Computed values

r2SCAN+rVV10 predicts that AgAl$_{3}$Cu$_{2}$ in P4/mmm has a density of electronic states g(E) within roughly 0.2 eV on either side of the Fermi level of 0.312 states/eV per atom, a Drude ħω_p (rms average over x, y and z) of 7.383 eV, a ħω_p,ab of 7.393 eV, a direction-averaged ρλ of 9.304 10⁻¹⁶ Ω m² and a basal-plane ρλ of 9.160 10⁻¹⁶ Ω m².